Simulation summary

* aqueous Sn(OH)F2-OSn(OH)3, before any attack on the bond shown by the dash: ωB97M-V/SMD//B3LYP-D4 Wiberg bond index of the Sn–O bond to the leaving group 0.75, partial charge on the central Sn from IAO population analysis 2.15 e, IAO-derived partial atomic charge on the O being displaced -1.01 e, ε_HOMO -11.677 eV, E_LUMO (possibly a diffuse state) -0.953 eV
* O interstitial near the Si(001) interface with Al2O3, 1.9 Å inside the Si at interface 2, the lower (001) face against Al2O3, bonds to 2 Si in the 0 charge state and to 2 Si in the -2 charge state: hybrid DFT (HSE06) (remark: one site in one model; one charge is only metastable; its rebonding leaves an atom further out short of a bond; its depth differs with its charge; this method missed its lab check) energy of the 0/-1 charge transition level above the valence-band maximum of silicon 1.22 eV, (0/-1) charge transition level below the CBM of Si -0.10 eV, trap energy ET − EV for the 0/-1 transition, with respect to the a-Al2O3 valence band 4.64 eV, EC − Et (0/-1, a-Al2O3) 0.79 eV
* W [Pm-3n], A15 phase, pure shear stress on the (011) plane in the [100] direction: DFT (r2SCAN) ΔV/V0 at shear strain γ = 21% 1.1 %, ΔV/V0 at shear strain γ = 24.5% 1.5 %, ΔV/V0 at shear strain γ = 25.8% 1.6 %, ΔV/V0 at shear strain γ = 28% 1.8 %, ΔV/V0 at shear strain γ = 31.5% 2.3 %
* WC [P-6m2], interstitial B (B_i), most favorable position, B 3-fold coordinated by C: DFT (r2SCAN) d_min(B-C) 1.67 Å, separation of the boron atom from the closest ideal B-neighboring carbon lattice site 1.68 Å
* Ta substituting for Ni at the coincidence interface of NiAl(110) with bcc Ta(110), most stable site, one solute atom per 0.70 nm², matched at 2:3 surface cells, rotated by 0°, Ta strained by 0.1% and 0.1%: DFT (r2SCAN) (remark: an idealized interface, with no sites tried inside the Ta) shortest Ta-Al distance from the solute 2.62 Å, shortest Ta-Ta distance from the solute 2.67 Å, shortest Ta-Ni distance from the solute 2.89 Å, net Bader charge of the Ta solute -0.85 e, atomic volume of the Ta solute (Voronoi) 15.1 Å3
* clean Ta(110) surface, C atom (bonded to H, N and C, and to Ta of the surface; C-N 1.40 Å, C-C 1.43 Å, C-surface Ta 2.27 Å) of intact adsorbed pyridine, θ = 0.81 nm⁻²: r2SCAN ΔSCF on r2SCAN+rVV10 geometries (remark: not checked against measurements) core-level C 1s binding-energy shift (relative to C bonded to H, N and C in gaseous pyridine, after adding the adsorbate-free surface's work function) -1.27 eV, initial-state part of the C 1s shift (relative to C bonded to H, N and C in gaseous pyridine, after adding the adsorbate-free surface's work function) 1.82 eV, final-state (screening) part of the C 1s shift (relative to C bonded to H, N and C in gaseous pyridine, after adding the adsorbate-free surface's work function) -3.09 eV
* amorphous InGaZnO4 (cooled at 3 K/ps), O atom (bonded to 2 In and 2 Zn; 3.15 Å from the defect) at an O vacancy (charge +2; the missing O was bonded to 1 In and 1 Ga; nearest metals In at 2.3 Å, Zn at 2.9 Å, Ga at 3.1 Å, In at 3.2 Å and In at 3.3 Å): HSE06 on r2SCAN geometries (remark: such values missed their lab check; a learned potential made the glass; includes a lasting rearrangement of the glass) ¹⁷O NMR quadrupolar coupling parameter C_Q -2.35 MHz
* non-crystalline HfO2 layer over a non-crystalline SiO2 underlayer, O atom (bonded to 3 Hf at 2.04 to 2.11 Å; 3.1 Å from the defect's centre; 2.1 Å into the amorphous HfO2 from the interface) at interstitial H (charge -1; 5.2 Å into the amorphous HfO2 from the interface) in a stack: r2SCAN ΔSCF on HSE06 geometries (remark: atoms' shifts narrowly missed their lab check; one small model of the interface; includes a wider rearrangement of the stack) defect-induced shift in the O 1s binding energy of the same atom -0.47 eV